We ran BEEF-vdW on rev-vdW-DF2 geometries on an ordered monolayer of the carboxylic acid C12H24O2 (R-COOH → RCOO* + H*, R = undecyl, H* on a surface anion) on TiO2 (anatase, (101) surface, no adsorbates) (remark: this kind of calculation missed its lab check) and found that its packing density with the lowest energy per molecule (out of 2.58, 3.45 and 5.17) is 3.45 molecules/nm².
When an ordered monolayer of the thiol C11H22S (R-SH → RS* + ½ H2, R = undec-10-enyl) on pristine (110) facet of Mo is calculated with r2SCAN+rVV10 on rev-vdW-DF2 geometries (remark: this kind of calculation missed its lab check), the packing density with the lowest energy per molecule (out of 3.58, 4.09 and 4.77) is 4.09 molecules/nm².
We ran BEEF-vdW on rev-vdW-DF2 geometries on an ordered monolayer of the carboxylic acid C12H24O3 (R-COOH → RCOO* + ½ H2, R = 11-hydroxyundecyl) on pristine (0001) facet of Ru (remark: this kind of calculation missed its lab check) and found that its packing density with the lowest energy per molecule (out of 3.97, 4.54 and 5.29) is 5.29 molecules/nm².
We ran rev-vdW-DF2 on an ordered monolayer of the phosphonic acid C2H7O3P (R-PO(OH)2 → RPO3H* + H*, R = ethyl, H* on a surface anion) on pristine (001) facet of monoclinic-phase HfO2 (remark: this kind of calculation missed its lab check; at one density or more, protons moved, so the layer isn't quite the equation's product; at one density or more, includes a rearrangement of the surface) and found that its packing density with the lowest energy per molecule (out of 2.53 and 3.79) is 2.53 molecules/nm².
When an ordered monolayer of the carboxylic acid C11H5F17O2 (R-COOH → RCOO* + ½ H2, R = 1H,1H,2H,2H-perfluorodecyl) on pristine (100) facet of Cu is calculated with r2SCAN+rVV10 on rev-vdW-DF2 geometries (remark: this kind of calculation missed its lab check), the packing density with the lowest energy per molecule (out of 2.25, 2.63 and 3.16) is 2.25 molecules/nm².
We ran optB88-vdW on rev-vdW-DF2 geometries on an ordered monolayer of the phosphonic acid C10H6F17O3P (R-PO(OH)2 → RPO3H* + H*, R = 1H,1H,2H,2H-perfluorodecyl, H* on a surface anion) on pristine (001) facet of monoclinic-phase WO3 (remark: this kind of calculation missed its lab check; at one density or more, protons moved, so the layer isn't quite the equation's product) and found that its packing density with the lowest energy per molecule (out of 1.84 and 3.69) is 1.84 molecules/nm².